[r2SCAN, against HSE06's band edges] ZnBeSnSiN4 in #7, Li_Zn: acceptor ionization energy = 0.73 eV, distance of the deepest charge transition level from the closer band edge = 0.73 eV
[DFT (r2SCAN)] YHf2Re6 in #141, (1 0 7) surface: surface energy per unit area = 2.85 J/m2